Calculated properties

(001)-oriented anatase TiO2 after surface hydroxylation (4.7 × 10¹⁴ terminal OH groups/cm²), Hf atom (bonded to 3 N and 5 C) of intact adsorbed HfCp(NMe2)3, coverage 0.78 per nm²
functional: r2SCAN+rVV10
remark: the real surface's full reconstruction is left out; at best metastable, as a reacted form is lower
minimum Hf–N bond length: 2.03 angstrom
length of the longest hafnium–nitrogen bond: 2.21 angstrom
minimum Hf–C bond length: 2.48 angstrom
length of the longest hafnium–carbon bond: 2.55 angstrom
z − z(top heavy atom of the adsorbate-free surface): 2.6 angstrom

MgO(111) after surface hydroxylation, with 13.1 OH/nm² in bridging positions, Hf atom (bonded to 4 N, and to O of the surface) of intact adsorbed Hf(NMe2)4, coverage 1.09 per nm²
functional: r2SCAN+rVV10
minimum Hf–N bond length: 2.07 angstrom
length of the longest hafnium–nitrogen bond: 2.10 angstrom
Hf(adsorbate)-O(surface) bond distance: 2.37 angstrom
z − z(top heavy atom of the adsorbate-free surface): 2.8 angstrom

(001)-oriented monoclinic HfO2 after surface hydroxylation (7.6 × 10¹⁴ OH/cm² in bridging sites), Hf atom (in C4H13HfN2O; bonded to 2 N and O, and to 3 O of the surface) of the adsorbed product of the step O-Hf(NMe2)3* + H2O → O-Hf(NMe2)2(OH)* + HNMe2 (earlier: Hf(NMe2)4 binds at O-H and loses NMe2 as HNMe2), coverage 0.95 per nm²
functional: r2SCAN+rVV10
remark: the product may have lower forms
minimum Hf–N bond length: 2.06 angstrom
length of the longest hafnium–nitrogen bond: 2.07 angstrom
Hf-O bond distance: 2.09 angstrom
shortest Hf–O bond length to the surface: 2.17 angstrom
distance from Hf to the farthest surface O atom bonded to it: 2.21 angstrom
z − z(top heavy atom of the adsorbate-free surface): 1.2 angstrom

pristine (10-10) facet of β-phase Si3N4, Hf atom (in C6H17HfN3; bonded to 3 N, and to 2 N of the surface) of reacted Hf(NMe2)4 (split into C6H17HfN3 (on N and Si), H (on N) and C2H6N (on Si)), coverage 0.76 per nm²
functional: r2SCAN+rVV10
remark: other products may be lower
minimum Hf–N bond length: 1.99 angstrom
length of the longest hafnium–nitrogen bond: 2.54 angstrom
shortest Hf–N bond length to the surface: 2.06 angstrom
distance from Hf to the farthest surface N atom bonded to it: 2.41 angstrom
z − z(top heavy atom of the adsorbate-free surface): 1.8 angstrom